Calculated properties

Crystal  Space group  System  Functional  Remark  Result
Mg7Ta16SbO48  Fmmm  -  HSE06 hybrid DFT  -  ΔHf -2.9 eV per atom
c-indium oxide  -  Sn_In  a hydrogen-like model (on r2SCAN's band mass)  a hydrogen-like estimate  HSE06 donor ionization energy 0.03 eV; min(ET − EV, EC − ET) for the deepest defect level in HSE06 0.03 eV
Pt2MnSi  Pnma  -  r2SCAN meta-GGA  -  K0 174 GPa
Hf8Si(CN2)3N10  No. 164  -  r2SCANh  -  total magnetic moment per atom 0.0 μ_B/atom
ordered In0.5Al0.5Sb  No. 115  neutral v_In  r2SCAN meta-GGA  -  vacancy-induced Δμ_tot 1.85 Bohr magnetons
TaAl2  No. 62  -  r2SCAN, from the Fermi surface  -  average Drude plasma frequency 3.94 eV
Ba8Sr7CaTi16O48  No. 139  -  r2SCANh  -  calculated VBM–CBM gap 3.1 eV
Ni20Si12N  P-31m  no spin  r2SCAN meta-GGA  -  ΔHf -0.4 eV per atom
Ti4GaN2  No. 63  dilute Hf solute  r2SCAN meta-GGA  -  solution energy of Hf -0.90 eV; enthalpy of dissolution per Hf atom at saturation -0.40 eV; misfit volume of Hf 4.3 Å^3
Ni2ZnSi2  No. 164  (11-20) facet  r2SCAN meta-GGA  -  Ead (intact H2O, r2SCAN) -0.49 eV
Zr2N  No. 136  (201) facet  r2SCAN meta-GGA  -  work function Φ 3.0 eV
Zn2SnSiP4  No. 82  (110) facet  r2SCAN+rVV10  -  electron affinity (semilocal DFT) 4.12 eV; ionization potential (semilocal DFT) 5.55 eV